Compound; Case; Theory; Remark; E_seg at the most stable site, relative to a bulk TiSi2 interstitial site (negative = bound) [eV]
C54 TiSi2(001)/N-terminated TiN(111) coincidence interface containing interstitial F; 1.38 nm² per solute atom, 7:19 coincidence of surface unit cells, 4.2° in-plane rotation, strain in TiN of -3.1% and -3.6%, a-axis shortest and c-axis longest; r²SCAN; "not checked against measurements; an idealized interface, with no sites tried inside the TiN"; -2.79